Task: estimate the PBEsol on r2SCAN+rVV10 geometries result for (Al, Nb) co-doped Ruddlesden-Popper Sr₄Ti₃O₁₀ (1 Al and 1 Nb on Ti sites per 2 formula units) (lowest arrangement found, stress-free, space group Cmmm, the ideal Ruddlesden-Popper cell's axes a ≤ b) (remark: not checked against measurements).
Answer: mean Born effective charge Z*_aa of Al 4.06 e, mean Born effective charge Z*_bb of Al 4.06 e, mean Z*_cc(Al) 3.95 e, mean Born effective charge Z*_aa of Nb 6.24 e, mean Born effective charge Z*_bb of Nb 6.24 e and mean Z*_cc(Nb) 7.56 e

Q: What does ωB97M-V without VV10//ωB97X-D3(BJ) give for gaseous Si(SH)4 (name: tetrakis(sulfanyl)silane)?
A: The dipole moment μ is 0.01 D.

Q: What does HSE06 on r2SCAN geometries give for an O atom (bonded to 2 In and 1 Ga; 2.68 Å from the defect) at interstitial H (charge -1; as a hydroxyl; nearest metals Ga at 2.5 Å, In at 2.7 Å, Zn at 3.0 Å, In at 3.4 Å and In at 3.5 Å) in non-crystalline InGaZnO₄ formed by cooling at 270 kelvin per picosecond (remark: such values missed their lab check; a learned potential made the glass; it may ionize in a larger cell; metals trap two of the electrons, and in HSE06 such forms are almost never as stable as charge +1)?
A: The ¹⁷O C_Q is 5.33 MHz.

Q: What does hybrid DFT (HSE06) give for P on Y's site in rhombohedral YOF (R-3m) (remark: a further charge may be stable)?
A: The most positive thermodynamically stable charge state is 2 e and the lower end of the stable charge-state range is 0.00 e.